- Σ5 (310)[001] symmetric tilt coincidence-site-lattice boundary in CsCl-type RhAl with Cu occupying the Al site, on the most open Al site of the GB, 1 solute/0.84 nm²: DFT (r2SCAN) (remark: not checked against measurements) impurity segregation energy with respect to a substitutional lattice site in bulk RhAl (negative if bound) 0.30 eV
- Al_Rh at the RhAl(110)/α-quartz SiO2(0001) coincidence interface with O-terminated SiO2, substituting on the most open Rh site, one antisite atom per 1.25 nm², matched at 10:6 surface cells, rotated by 0°, SiO2 strained by 0.9% and -1.1%: DFT (r2SCAN) (remark: not checked against measurements; an idealized interface, with no sites tried inside the SiO2; the partner has distorted) impurity segregation energy with respect to a substitutional lattice site in bulk RhAl (negative if bound) -5.65 eV